Simulation summary

Compound & Symmetry & Functional & Result \\
\hline
copper titanium oxide Cu₃TiO₄ & P2₁/c, No. 14 & r2SCAN+U & mean electron mass 7.20 m_e \\
rubidium uranium plutonium sulfide Rb₃U₂PuS₆ & C2/m, No. 12 & r2SCAN+rVV10 & magnetisation 0.38 T; spin polarisation at Fermi level 100 % \\
Fe₃Ni intermetallic & I4/mmm, No. 139 & r2SCAN & plasma frequency 6.57 eV; rms Fermi velocity 6.16 ×10⁵ m/s; resistivity times mean free path 8.83 ×10⁻¹⁶ Ω m²; lowest plasma frequency 6.51 eV; highest plasma frequency 6.68 eV; resistivity times mean free path along best axis 8.58 ×10⁻¹⁶ Ω m² \\
CoPd4Cu & P4/mmm & r2SCAN & mean Bader basin volume (Co) 10.7 Å³; mean Bader basin volume (Pd) 15.3 Å³; mean Bader basin volume (Cu) 10.9 Å³ \\